DFT results

- HfZrC2 (P4/mmm): MACE-MPA-0 (machine-learned potential) volume 12.9 Å³ per atom
- fcc Ca (Fm-3m), (110) surface, 13.5 Å film: GGA-PBE density of states within about 0.2 eV of the Fermi level 1.374 states/eV per atom
- Ag3Cl2F (I4/mmm, tetragonal): PET-MAD-S 1.6 (machine-learned potential) (remark: doubtful: the cell and its end members may not have kept one structure) energy of mixing from AgF and AgCl in the Fm-3m structure 8.832 meV/atom
- Li6PtPb2 (P-62m, hexagonal), Ge_Pb defect, 1 in every 6 substituted: GGA-PBEsol (remark: doubtful: the cells may differ in a second way, such as a distortion that only some of them made, so their differences needn't come from the stated change) mean distance from the doped site to its 11 nearest neighbours 2.834 Å
- HfZr3O8 (Pmm2, orthorhombic), N_O defect (site 6 of 6), 1 in every 16 substituted: GGA-PBEsol (remark: doubtful: it includes the strain energy of another functional's geometry) substitution energy 5.26 eV
- hcp copper (P6_3/mmc, hexagonal): r²SCAN density of states within about 0.2 eV of the Fermi level 0.311 states/eV per atom, mean Fermi velocity 10.04 10⁵ m/s
- FeNiB, (010)-oriented slab, thickness ≈ 8 Å, indexed as {100} in the underlying tetragonal cell, Co substituted for the outermost Fe: GGA-PBEsol work function 4.33 eV
- TiGeSi2N4O2 (P1, triclinic): r²SCAN (remark: doubtful) hole mass (harmonic mean over directions) 1.764 m_e
- Al2O3 (aluminum(III) oxide) (R-3, rhombohedral), (11-20) slab, 4.8 Å thick film: GGA-PBEsol ionization energy 7.07 eV
- CuBiOTe (P4/nmm), (100) surface, 6.0 Å film: PET-OMAD-S (machine-learned potential) surface energy 0.50 J/m²
- AuAg5 (P-3m1, trigonal): GGA-PBEsol lattice constant a 2.858 Å, lattice constant c 14.13 Å
- ZrTiSe4 (P2/m, monoclinic), neutral Ti_i defect, pure-element reservoirs, 24-atom supercell: PBE+D3(BJ) formation energy -1.95 eV